1. atomic O adsorbed on chlorinated monoclinic HfO2(-111), with 2.3 terminal Cl and 6.9 bridging Cl per nm², at an adsorbate coverage of 0.76 per square nanometre: r²SCAN+rVV10 (remark: a bond of the surface opens) shortest bond from adsorbate O to surface Hf 2.01 Å
2. surface-bound H2O on (210)-oriented HfSi (silicon termination, axial lengths b < c < a): rev-vdW-DF2 shortest bond from adsorbate O to surface Hf 2.31 Å, O-H bond length within the adsorbate 0.98 Å